At the r2SCAN on HSE06 geometries level, a defect pair of substitutional sulfur and the carbon self-interstitial (S_C–Cᵢ) in diamond (C) (charge state +1, total spin 1/2, approximate point group C1) shows a net unpaired spin on all carbon atoms combined of 0.99 electrons and a net unpaired spin on all sulfur atoms combined of 0.01 electrons.
According to DD-PBE0 on HSE06 geometries, a manganese atom occupying a silicon lattice site (Mn_Si) in 3C-SiC (polytype 3C, defect charge 0, total spin 3/2, point group close to Cs) has a net unpaired spin on all carbon atoms combined of -0.31 electrons, a net unpaired spin on all manganese atoms combined of 3.11 electrons and a net unpaired spin on all silicon atoms combined of 0.20 electrons.
According to DD-PBE0 on HSE06 geometries, a defect pair of a carbon atom occupying a nitrogen lattice site and antisite silicon on the nitrogen sublattice (C_N–Si_N) in beta-Si₃N₄ in P6₃/m (charge state -1, total spin 1/2, N sites with CN = 3 (avg. N–Si 1.73 Å) and CN = 3 (avg. 1.73 Å), point group ≈ C1) (remark: this charge is never the stable one) has a net unpaired spin on all carbon atoms combined of 0.08 electrons, a net unpaired spin on all nitrogen atoms combined of 0.27 electrons and a net unpaired spin on all silicon atoms combined of 0.64 electrons.
According to HSE06, a defect pair of a carbon atom occupying an oxygen lattice site and a gallium atom occupying a zirconium lattice site (C_O–Ga_Zr) in monoclinic ZrO₂ in P2₁/c (q = 0, S = 1/2, 3-fold coordinated O site with a mean Zr–O distance of 2.09 Å, approximate C1 symmetry) (remark: this charge is never the stable one) has a net unpaired spin on all carbon atoms combined of 0.73 electrons, a net unpaired spin on all gallium atoms combined of 0.01 electrons, a net unpaired spin on all oxygen atoms combined of 0.21 electrons and a net unpaired spin on all zirconium atoms combined of 0.06 electrons.
At the r2SCAN on HSE06 geometries level, a defect pair of a carbon atom occupying an oxygen lattice site and interstitial lithium (C_O–Liᵢ) in β-Ga₂O₃ (q = 0, S = 1/2, 4-fold coordinated O site with a mean Ga–O distance of 2.01 Å, approximate C1 symmetry) (remark: this charge is never the stable one) shows a net unpaired spin on all carbon atoms combined of 0.67 electrons, a net unpaired spin on all gallium atoms combined of 0.10 electrons, a net unpaired spin on all lithium atoms combined of 0.00 electrons and a net unpaired spin on all oxygen atoms combined of 0.23 electrons.
At the PBEsol on HSE06 geometries level, a defect pair of a carbon atom occupying an oxygen lattice site and an oxygen vacancy (C_O–V_O) in polar orthorhombic HfO₂ in Pca2₁ (charge state +3, total spin 1/2, O sites with CN = 3 (avg. O–Hf 2.10 Å) and CN = 4 (avg. 2.18 Å), point group ≈ C1) (remark: the electron may be partly the host's own) shows a net unpaired spin on all carbon atoms combined of 0.60 electrons, a net unpaired spin on all hafnium atoms combined of 0.14 electrons and a net unpaired spin on all oxygen atoms combined of 0.26 electrons.
At the r2SCAN on HSE06 geometries level, a defect pair of a carbon atom occupying an oxygen lattice site and interstitial potassium (C_O–Kᵢ) in alpha-quartz SiO₂ in P3₂21 (+1 charge state, S = 1, near-C1 symmetry) shows a net unpaired spin on all carbon atoms combined of 1.68 electrons, a net unpaired spin on all potassium atoms combined of 0.03 electrons, a net unpaired spin on all oxygen atoms combined of 0.22 electrons and a net unpaired spin on all silicon atoms combined of 0.06 electrons.